{"formula": "Sb (elemental antimony)", "sg": "#65", "xc": "r2SCAN", "DOS within ~0.4 eV of EF [states/eV per atom]": 0.501, "energy difference ΔE with respect to the I41/amd phase [meV atom⁻¹]": -115.5}
{"formula": "ZrTa3Nb4N8", "sg": "P3m1", "case": "+1.5% biaxial strain in the (0001) plane", "xc": "PBE", "DOS within ~0.4 eV of EF [states/eV per atom]": 0.256, "elastic strain energy [meV atom⁻¹]": 10.12, "average of the two in-plane principal stresses (tension taken as positive) [GPa]": 9.946}
{"formula": "Pt (platinum)", "xc": "PBE", "remark": "doubtful", "DOS within ~0.4 eV of EF [states/eV per atom]": 1.555}
{"formula": "Ti₂Co₂GeSi", "sg": "#174", "case": "+3% uniaxial strain along [0001], other dimensions held", "xc": "PBEsol", "DOS within ~0.4 eV of EF [states/eV per atom]": 0.761, "elastic strain energy [meV atom⁻¹]": 9.894, "longitudinal stress in uniaxial tension (+) or compression (−) [GPa]": 8.284}